Q: What does HSE12 give for the (110) tetragonal RuRh4Al5 surface [P4/mmm] (d_slab = 6.3 Å) (remark: doubtful: it includes the strain energy of another functional's geometry)?
A: The surface energy per unit area is 2.35 J m-2.

Q: What does LDA give for the (100) tetragonal SrTe3 surface [P-421m] (d_slab = 3.9 Å) (remark: doubtful: it includes the strain energy of another functional's geometry)?
A: The surface energy per unit area is 0.42 J m-2.

Task: estimate the HSE06 result for the (110) surface of Y8Zn2In [C2/m] (4.8 Å film) (remark: doubtful: it includes the strain energy of another functional's geometry).
Answer: surface energy per unit area 1.07 J m-2

Q: What does PBEsol give for the (110) monoclinic SrSnS2 surface [P21/m] (d_slab = 8.8 Å)?
A: The surface energy per unit area is 0.31 J m-2.

Task: estimate the PET-OMat-S (machine-learned potential) result for the (001) monoclinic Ca3Co4Ga2 surface [C2/m] (d_slab = 7.7 Å).
Answer: surface energy per unit area 0.98 J m-2

Q: What does MACE-MPA-0 (machine-learned potential) give for the (010) orthorhombic Ag5Cu4 surface [Fmm2] (d_slab = 11.8 Å)?
A: The surface energy per unit area is 0.84 J m-2.

Task: estimate the PBEsol result for the (100) orthorhombic Co7Cu surface [Imm2] (d_slab = 6.1 Å).
Answer: surface energy per unit area 2.84 J m-2

Task: estimate the r2SCAN result for the (100) orthorhombic Ti2TaRu3 surface [Cmmm] (d_slab = 8.7 Å).
Answer: surface energy per unit area 2.52 J m-2

Q: What does PBEsol give for the (110) tetragonal Rh5Zn4Si surface [P4/mmm] (d_slab = 6.2 Å)?
A: The surface energy per unit area is 1.97 J m-2.

Task: estimate the HSE06 result for the (010) monoclinic Sc6AsS5 surface [C2/m] (d_slab = 5.5 Å) (remark: doubtful: it includes the strain energy of another functional's geometry).
Answer: surface energy per unit area 1.04 J m-2

Task: estimate the HSE06 result for the (001) monoclinic Au4Cu2Zn3 surface [C2/m] (d_slab = 11.8 Å) (remark: doubtful: it includes the strain energy of another functional's geometry).
Answer: surface energy per unit area 0.85 J m-2

Q: What does PBEsol give for the (11-20) trigonal ordered Mg0.5Hg0.25Zn0.25Te surface [P3m1] (d_slab = 4.5 Å)?
A: The surface energy per unit area is 0.24 J m-2.